[r2SCAN+rVV10] 1L-WSeTe/1L-PdSe2: interfacial binding energy (E_b) = 16.41 meV/Å^2, separation between the two sheets = 3.515 Å, interface dipole = -0.176 eV